{"formula": "Au3SnSb2", "sg": "I4/mmm", "xc": "r²SCAN", "closest Au–Sb contact distance [Å]": 2.74, "closest Au–Sn contact distance [Å]": 2.84}
{"formula": "Pd2Au5Al", "sg": "Pbam", "xc": "r²SCAN", "closest Pd–Al contact distance [Å]": 2.62, "closest Au–Al contact distance [Å]": 2.72, "closest Pd–Au contact distance [Å]": 2.77, "nearest-neighbour Au–Au distance [Å]": 2.80}
{"formula": "KMnSnI5", "sg": "C2/c", "xc": "r²SCAN+U+rVV10", "closest Mn–I contact distance [Å]": 2.71, "closest Sn–I contact distance [Å]": 3.07, "closest K–I contact distance [Å]": 3.48}
{"formula": "CsCuHgS2", "sg": "P2/c", "xc": "r²SCAN+rVV10", "closest Cu–S contact distance [Å]": 2.14, "closest Hg–S contact distance [Å]": 2.55, "closest Cs–S contact distance [Å]": 3.48}
{"formula": "Ta4Co5Sb5", "sg": "I-4", "xc": "r²SCAN", "closest Ta–Co contact distance [Å]": 2.45, "closest Co–Sb contact distance [Å]": 2.49}
{"formula": "TmPd2Ge", "sg": "Pnma", "xc": "r²SCAN", "closest Pd–Ge contact distance [Å]": 2.50, "closest Tm–Ge contact distance [Å]": 2.95}
{"formula": "Mg3PdAu12", "sg": "P4/mmm", "xc": "r²SCAN", "closest Mg–Au contact distance [Å]": 2.86, "nearest-neighbour Au–Au distance [Å]": 2.88, "closest Pd–Au contact distance [Å]": 2.88}
{"formula": "C3H9Al3NO14P3", "sg": "Cc", "xc": "r²SCAN+rVV10", "closest H–O contact distance [Å]": 0.97, "closest H–C contact distance [Å]": 1.09, "closest C–O contact distance [Å]": 1.26, "closest N–C contact distance [Å]": 1.31, "closest P–O contact distance [Å]": 1.50, "closest Al–O contact distance [Å]": 1.71}
{"formula": "MnTaNbO6", "sg": "P21212", "xc": "r²SCAN+U", "closest Nb–O contact distance [Å]": 1.80, "closest Ta–O contact distance [Å]": 1.82, "closest Mn–O contact distance [Å]": 2.14}
{"formula": "Sr2AuPaS5", "sg": "Cmc21", "xc": "r²SCAN+rVV10", "closest Au–S contact distance [Å]": 2.40, "closest Pa–S contact distance [Å]": 2.57, "closest Sr–S contact distance [Å]": 2.91}
{"formula": "RhPt4Cu4", "sg": "I4/mmm", "xc": "r²SCAN", "nearest-neighbour Cu–Cu distance [Å]": 2.57, "nearest-neighbour Pt–Pt distance [Å]": 2.66, "closest Rh–Pt contact distance [Å]": 2.70}
{"formula": "Sr4CaSi3", "sg": "I4/mcm", "xc": "r²SCAN", "nearest-neighbour Si–Si distance [Å]": 2.48, "closest Sr–Si contact distance [Å]": 3.21, "closest Ca–Si contact distance [Å]": 3.22}